First-principles data

[DFT-r2SCAN] InGaZnO₄ in a low-density amorphous state at 4.75 g/cm³, In atom (bonded to 5 O and 1 H; to 5 O without the defect; 1.92 Å from the defect) at interstitial H (charge -1; as H on metal; nearest metals In at 1.9 Å, In at 1.9 Å, Ga at 3.2 Å, Ga at 3.2 Å and Zn at 3.3 Å) (remark: such values missed their lab check, which had only other elements; a learned potential made the glass; usually not the lowest form at this charge; includes a lasting rearrangement of the glass): C_Q (e²qQ/h) of ¹¹⁵In = -152 MHz, EFG asymmetry parameter η = 0.45